Task: estimate the ωB97M-V/SMD//B3LYP-D4 result for aqueous Si(C(CH3)3)(OH)2-OSiH3 (dash indicates the target bond, before onset of attack).
Answer: Si-O Wiberg bond order (bond to the leaving group) 0.73, intrinsic atomic orbital partial charge on the central silicon atom 1.82 e, IAO charge on the leaving O -1.01 e, HOMO energy level (E_HOMO) -9.953 eV and ε_LUMO (orbital may be diffuse) 0.786 eV

Q: What does ωB97M-V/SMD//B3LYP-D4 give for the second transition state in the aqueous cleavage of the Si-O bond of Si(OSiH3)2(CH3)-OSiH3 (a cluster model of a low-k organosilicate) by water (helped by H2SO4) (3 further explicit waters, etchant at 1 mol/L, its parts already together, associative path; at this point: Si-O breaks and H transfer)?
A: The Si-O Wiberg bond order (bond to the leaving group) is 0.20, the intrinsic atomic orbital partial charge on the central silicon atom is 1.78 e and the IAO charge on the leaving O is -0.86 e.

Task: estimate the ωB97M-V/SMD//B3LYP-D4 result for the second transition state for Si–O bond cleavage in Si(OSiH₃)F₂-OSiH₃ (SiO₂ cluster model) by HCl in aqueous solution (3 further explicit waters, etchant at 1 mol/L, its parts already together, associative path; at this point: Si-Cl forms and H transfer).
Answer: Si-O Wiberg bond order (bond to the leaving group) 0.51, intrinsic atomic orbital partial charge on the central silicon atom 1.86 e, IAO charge on the leaving O -0.92 e and Wiberg bond index of the forming Si–Cl bond 0.36

Q: What does ωB97M-V/SMD//B3LYP-D4 give for the first transition state in the aqueous cleavage of the Si-O bond of Si(OH)3-OH by HF (3 further explicit waters, etchant at 1 mol/L, associative path; at this point: Si-F forms)?
A: The Si-O Wiberg bond order (bond to the leaving group) is 0.70, the intrinsic atomic orbital partial charge on the central silicon atom is 1.92 e, the IAO charge on the leaving O is -0.90 e and the Wiberg bond index of the forming Si–F bond is 0.21.

Task: estimate the ωB97M-V/SMD//B3LYP-D4 result for the first transition state in the aqueous cleavage of the Si-O bond of SiF2-O in the ring SiF2O(SiH2O)3 (a cluster model of SiO2) by water (helped by H3PO4) (3 further explicit waters, etchant at 1 mol/L, associative path; at this point: Si-O forms).
Answer: Si-O Wiberg bond order (bond to the leaving group) 0.73, intrinsic atomic orbital partial charge on the central silicon atom 2.01 e, IAO charge on the leaving O -1.01 e and Wiberg bond index of the forming Si–O bond 0.23

Q: What does ωB97M-V/SMD//B3LYP-D4 give for the third intermediate in the aqueous cleavage of the Si-O bond of Si(OSiH3)2(OH)-OSiH3 (a cluster model of SiO2) by water (helped by H2PO4⁻) (3 further explicit waters, etchant at 1 mol/L, associative path; at this point: adduct)?
A: The Si-O Wiberg bond order (bond to the leaving group) is 0.33, the intrinsic atomic orbital partial charge on the central silicon atom is 1.86 e and the IAO charge on the leaving O is -0.85 e.

Task: estimate the ωB97M-V/SMD//B3LYP-D4 result for the first transition state in the aqueous cleavage of the Si-O bond of SiF3-OSi(OH)3 (a cluster model of SiO2) by water (helped by H2PO4⁻) (3 further explicit waters, etchant at 1 mol/L, associative path; at this point: Si-O forms) (remark: the vibrations don't confirm a saddle).
Answer: Si-O Wiberg bond order (bond to the leaving group) 0.77, intrinsic atomic orbital partial charge on the central silicon atom 2.09 e, IAO charge on the leaving O -1.03 e and Wiberg bond index of the forming Si–O bond 0.19

Task: estimate the ωB97M-V/SMD//B3LYP-D4 result for the third transition state in the aqueous cleavage of the Si-O bond of Si(OSiH3)(OH)2-OSiH3 (a cluster model of SiO2) by water (helped by HF) (3 further explicit waters, etchant at 1 mol/L, associative path; at this point: Si-O breaks).
Answer: Si-O Wiberg bond order (bond to the leaving group) 0.20, intrinsic atomic orbital partial charge on the central silicon atom 1.91 e and IAO charge on the leaving O -0.87 e

Task: estimate the ωB97M-V/SMD//B3LYP-D4 result for the first intermediate in the aqueous cleavage of the Si-O bond of Si(OH)2F-OSi(OH)3 (a cluster model of SiO2) by H2O2 (keeping its O-O bond) (3 further explicit waters, etchant at 1 mol/L, associative path; at this point: adduct).
Answer: Si-O Wiberg bond order (bond to the leaving group) 0.65, intrinsic atomic orbital partial charge on the central silicon atom 1.91 e and IAO charge on the leaving O -1.02 e

Task: estimate the ωB97M-V/SMD//B3LYP-D4 result for the second transition state in the aqueous cleavage of the Si-O bond of Si(CH=CH2)(OH)2-OSiH3 (a cluster model of a low-k film or a silane's monolayer) by water (3 further explicit waters, in pure water, associative path; at this point: Si-O breaks and H transfer).
Answer: Si-O Wiberg bond order (bond to the leaving group) 0.40, intrinsic atomic orbital partial charge on the central silicon atom 1.77 e and IAO charge on the leaving O -0.93 e

Task: estimate the ωB97M-V/SMD//B3LYP-D4 result for the first transition state in the aqueous cleavage of the Si-O bond of Si(CH2Cl)(OH)2-OSiH3 (a cluster model of a low-k film or a silane's monolayer) by acid hydrolysis with H3O⁺ (3 further explicit waters, etchant at 1 mol/L, associative path; at this point: Si-O forms and H transfer).
Answer: Si-O Wiberg bond order (bond to the leaving group) 0.47, intrinsic atomic orbital partial charge on the central silicon atom 1.78 e, IAO charge on the leaving O -0.90 e and Wiberg bond index of the forming Si–O bond 0.35

Task: estimate the ωB97M-V/SMD//B3LYP-D4 result for the transition state in the aqueous cleavage of the Si-O bond of Si(CH3)3-OSi(OH)3 (a cluster model of a silylated oxide or low-k film) by H2F3⁻ (3 further explicit waters, etchant at 1 mol/L, direct path with no adduct; at this point: Si-F forms, Si-O breaks and 2 H transfers).
Answer: Si-O Wiberg bond order (bond to the leaving group) 0.44, intrinsic atomic orbital partial charge on the central silicon atom 1.52 e, IAO charge on the leaving O -0.91 e and Wiberg bond index of the forming Si–F bond 0.22

Q: What does ωB97M-V/SMD//B3LYP-D4 give for the first transition state in the aqueous cleavage of the Si-O bond of Si(OH)2-O in the ring Si(OH)2O(SiH2O)3 (a cluster model of SiO2) by water (helped by H3PO4) (3 further explicit waters, etchant at 1 mol/L, associative path; at this point: Si-O forms and H transfer)?
A: The Si-O Wiberg bond order (bond to the leaving group) is 0.51, the intrinsic atomic orbital partial charge on the central silicon atom is 1.86 e, the IAO charge on the leaving O is -0.99 e and the Wiberg bond index of the forming Si–O bond is 0.48.

Q: What does ωB97M-V/SMD//B3LYP-D4 give for the second intermediate in Si–O bond cleavage of Si(OSiH₃)F₂-OSiH₃ (SiO₂ cluster model) by H₃PO₄ in water (3 further explicit waters, etchant at 1 mol/L, associative path; at this point: adduct)?
A: The Si-O Wiberg bond order (bond to the leaving group) is 0.40, the intrinsic atomic orbital partial charge on the central silicon atom is 1.99 e and the IAO charge on the leaving O is -0.84 e.

Task: estimate the ωB97M-V/SMD//B3LYP-D4 result for the first reaction intermediate formed when HF breaks the Si-O bond of Si(OSiH₃)(OH)₂-OSiH₃ (a model cluster for SiO₂) in water (1 further explicit water, etchant at 1 mol/L, associative path; at this point: adduct).
Answer: Si-O Wiberg bond order (bond to the leaving group) 0.69, intrinsic atomic orbital partial charge on the central silicon atom 1.93 e, IAO charge on the leaving O -1.02 e and WBI of the newly formed Si–F bond 0.51

Q: What does ωB97M-V/SMD//B3LYP-D4 give for the second transition state in the aqueous cleavage of the Si-O bond of Si(OH)2(O⁻)-OSiH3 (a cluster model of SiO2 in an alkali) by HF (3 further explicit waters, etchant at 1 mol/L, associative path; at this point: Si-O breaks)?
A: The Si-O Wiberg bond order (bond to the leaving group) is 0.21, the intrinsic atomic orbital partial charge on the central silicon atom is 1.94 e and the IAO charge on the leaving O is -1.04 e.

Q: What does ωB97M-V/SMD//B3LYP-D4 give for the second transition state for Si–O bond cleavage in Si(OSiH₃)(OH)₂-OSiH₃ (SiO₂ cluster model) by H₂SO₄ in aqueous solution (3 further explicit waters, etchant at 1 mol/L, its parts already together, associative path; at this point: Si-O breaks)?
A: The Si-O Wiberg bond order (bond to the leaving group) is 0.17, the intrinsic atomic orbital partial charge on the central silicon atom is 1.91 e and the IAO charge on the leaving O is -0.86 e.

Task: estimate the ωB97M-V/SMD//B3LYP-D4 result for the intermediate in the aqueous cleavage of the Si-O bond of Si(NH2)3-OSiH3 (a cluster model of silicon oxynitride) by OH⁻ (3 further explicit waters, etchant at 1 mol/L, associative path; at this point: adduct).
Answer: Si-O Wiberg bond order (bond to the leaving group) 0.50, intrinsic atomic orbital partial charge on the central silicon atom 1.73 e and IAO charge on the leaving O -1.04 e

Task: estimate the ωB97M-V/SMD//B3LYP-D4 result for the first transition state in the aqueous cleavage of the Si-O bond of Si(OH)3-OSiH3 (a cluster model of SiO2) by HO2⁻ (keeping its O-O bond) (3 further explicit waters, etchant at 1 mol/L, associative path; at this point: Si-O forms).
Answer: Si-O Wiberg bond order (bond to the leaving group) 0.62, intrinsic atomic orbital partial charge on the central silicon atom 1.87 e, IAO charge on the leaving O -1.04 e and Wiberg bond index of the forming Si–O bond 0.25

Task: estimate the ωB97M-V/SMD//B3LYP-D4 result for the fourth transition state in the aqueous cleavage of the Si-O bond of Si(OH)F2-OSi(OH)3 (a cluster model of SiO2) by water (helped by H3PO4) (3 further explicit waters, etchant at 1 mol/L, associative path; at this point: Si-O breaks).
Answer: Si-O Wiberg bond order (bond to the leaving group) 0.21, intrinsic atomic orbital partial charge on the central silicon atom 2.02 e and IAO charge on the leaving O -0.88 e

Task: estimate the ωB97M-V/SMD//B3LYP-D4 result for the third transition state in the aqueous cleavage of the Si-O bond of SiF3-OB(OH)2 (a cluster model of borosilicate glass) by HF (3 further explicit waters, etchant at 1 mol/L, associative path; at this point: H transfer).
Answer: Si-O Wiberg bond order (bond to the leaving group) 0.45, intrinsic atomic orbital partial charge on the central silicon atom 2.00 e and IAO charge on the leaving O -0.76 e

Task: estimate the ωB97M-V/SMD//B3LYP-D4 result for the intermediate in the aqueous cleavage of the Si-O bond of Si(OSi(OH)3)2(OH)-OSi(OH)3 (a cluster model of SiO2) by water (3 further explicit waters, in pure water, associative path; at this point: adduct).
Answer: Si-O Wiberg bond order (bond to the leaving group) 0.62, intrinsic atomic orbital partial charge on the central silicon atom 1.87 e and IAO charge on the leaving O -1.02 e

Task: estimate the ωB97M-V/SMD//B3LYP-D4 result for the first transition state in the aqueous cleavage of the Si-O bond of Si(OH)2(O⁻)-OSiH3 (a cluster model of SiO2 in an alkali) by OH⁻ (3 further explicit waters, etchant at 1 mol/L, associative path; at this point: Si-O forms) (remark: continuum solvation is poor at so high a charge).
Answer: Si-O Wiberg bond order (bond to the leaving group) 0.57, intrinsic atomic orbital partial charge on the central silicon atom 1.82 e, IAO charge on the leaving O -1.04 e and Wiberg bond index of the forming Si–O bond 0.25

Task: estimate the ωB97M-V/SMD//B3LYP-D4 result for the first transition state in the aqueous cleavage of the Si-O bond of Si(OH)3-OSiH3 (a cluster model of SiO2) by OH⁻ with N(CH3)4⁺ (3 further explicit waters, etchant at 1 mol/L, its parts already together, associative path; at this point: Si-O forms).
Answer: Si-O Wiberg bond order (bond to the leaving group) 0.64, intrinsic atomic orbital partial charge on the central silicon atom 1.88 e, IAO charge on the leaving O -1.03 e and Wiberg bond index of the forming Si–O bond 0.21